First-principles data

Crystal; Symmetry; System; Functional; Remark; Result
RhIrNb2; P4/mmm; niobium-site hafnium, sublattice concentration 1/16; r2SCAN; -; "lattice parameter a 4.059 Å; c-axis lattice parameter 3.842 Å; avg. dopant–NN distance (12 neighbors) 2.859 Å; lattice volume change on a per-atom basis 0.586 %"
ZnPdZrMg; F-43m; -; PET-OMat-S (machine-learned potential); -; volume 18 Å3/atom
NiCoSi; Pnma; (001) surface, film thickness 14.0 Å; LDA; -; WF 4.8 eV
CrRbSe2; R-3m; (11-20) surface, film thickness 7.6 Å; mBEEF; -; IP 3.9 eV
Nb2IrPdSi2; Pmc21; (010) surface, 22.0 Å film; r2SCAN; -; E_surf 2.8 J m⁻²
AuAlS2; C2/c; -; rev-vdW-DF2; -; electron effective mass 0.30 m_0
Au2CaGe2; I4/mmm; -; BEEF-vdW; -; density of states N(E) averaged over approximately EF ± 0.4 eV 0.316 states/eV per atom
CdZnSnCaO4; Pm; -; SOGGA; -; theoretical VBM–CBM gap 0.6 eV
GaAl5Ti8; Immm; -; r2SCAN; -; "density of states N(E) averaged over approximately EF ± 0.4 eV 0.597 states/eV per atom; excess enthalpy over a mechanical mixture of P6/mmm Ti4Al3 and P6/mmm Ti4Ga3 -5.140 meV per atom"
NiTiGe2; P4/nmm; (100) surface, film thickness 5.5 Å; PBEsol; -; "mean nearest-neighbor separation 2.482 Å; film thickness (nucleus to nucleus) 3.966 Å; shortest interatomic distance 2.320 Å"
NiPt2Si4; R-3m; -; PET-OMat-S (machine-learned potential); -; formation energy -0.5 eV per atom
CoNi3Cu4; P4mm; Mg substituting for Cu (site 2 of 3), 1 in 16; r2SCAN+rVV10; doubtful: it includes the strain energy of another functional's geometry; ΔE_sub 0.0 eV